First-principles data

1. gas-phase dissociative ionization e⁻ + InMe(AsH3) → InMe + AsH3⁺ + 2 e⁻: PBE0-D3(BJ)//ωB97X-D3(BJ) (remark: not checked against measurements) 0 K thermochemical threshold energy 9.84 eV
2. monolayer BN supported by a polar CuBiP2Se6 monolayer, √7×√7/1×1 supercell, twist angle 19°, polar layer strained to match, its polarization pointing away from BN, which is on its Cu-free side: r²SCAN+rVV10 (remark: not checked against measurements) valence band maximum relative to the vacuum above (at 0.50 of the way from Γ to M in the supercell's folded zone) -5.874 eV, VBM weight on layer 1 from the bottom 99 %, VBM weight on layer 2 from the bottom 1 %, conduction-band minimum (CBM) at Γ in the folded zone, measured from the upper vacuum level -4.235 eV, wavefunction weight on layer 1 from the bottom at the conduction band edge Ec 100 %, wavefunction weight on layer 2 from the bottom at the conduction band edge Ec 0.00 %
3. β-Ga2O3 (C2/m, #12), Sn_Ga center, Ga_oct site, defect charge +1: GGA-PBEsol Sn self-force constant along the softest principal axis 21.3 eV/Å², on-site force constant of Sn along the intermediate principal axis 28.0 eV/Å², on-site force constant of Sn along the stiffest direction 31.2 eV/Å²
4. gas-phase conversion of Al(CH3)3 to Al(CH3)2Cl via protonolysis by HCl with release of CH4: ωB97X-D3(BJ) first reactant's reacting Al–C bond length 1.96 Å, Al–C Mayer bond order in the first reactant (reacting bond) 1.05, net charge on the Al atom in reactant 1 by Hirshfeld partitioning 0.59 e, separation between the H and Cl atoms of the second reactant's reacting bond 1.28 Å, Mayer bond index for the H-Cl bond that reacts in the second reactant 0.99
5. reaction Mo((CH3)3CN)2(NH2)* → Mo((CH3)3CNH)((CH3)3CN)(NH)* on Mo/N-terminated β-Mo2N(001): optB88-vdW//rev-vdW-DF2 (remark: the same calculation in rev-vdW-DF2 missed its lab check; the program warned about an electronic state) intrinsic activation energy of the surface step, from the adsorbed reactant 1.39 eV
6. acidic Ta–O hydrolysis (cluster: TaO(OH)2-OTaO(OH)2, model for: Ta2O5, etchant: aq. H3O⁺), reactants plus 3 explicit H2O, etchant conc. 1 M, hydrolysis route: ωB97M-V/C-PCM//B3LYP-D4 (remark: this method missed its lab check; includes the metal's uptake of water; the metal may hold too few waters; forms with a further bridge, which can be much lower, were left out) ΔG of the reactant complex vs. separated reactants (25 °C) -112.1 kJ/mol, free energy change from the separate reactants to the Ta-O bond-breaking transition state at 25 °C -9.9 kJ/mol, free energy of the product complex with respect to the isolated reactants at 25 °C -1.7 kJ/mol
7. amorphous In-Ga-Zn oxide (In:Ga:Zn = 1:2:1), In atom (bonded to 5 O; 2.56 Å from the defect) at interstitial H (charge +1; as a hydroxyl; nearest metals Ga at 2.4 Å, In at 2.6 Å, In at 2.7 Å, In at 2.9 Å and In at 3.0 Å): HSE06 on r²SCAN geometries (remark: such values missed their lab check, which had only other elements; a learned potential made the glass) ¹¹⁵In quadrupolar coupling constant C_Q -293 MHz
8. transfer of the CH3C(O)CHC(CH2)O ligand from adsorbed Mo(CH3C(O)CHC(CH2)O) to the Mo(111) surface, giving Mo* and CH3C(O)CHC(CH2)O*: harmonic transition-state theory on rev-vdW-DF2 (remark: this method missed its lab check on barriers; the barrier may be far too high, as the path may not begin at the reactant's lowest pose) log10(kf/s⁻¹) at 200 °C 8.9, log10(kf/s⁻¹) at 300 °C 9.7, log10(kf/s⁻¹) at 400 °C 10.3, log10(k_rev/s⁻¹) at 300 °C, per site at unit coverages 10.5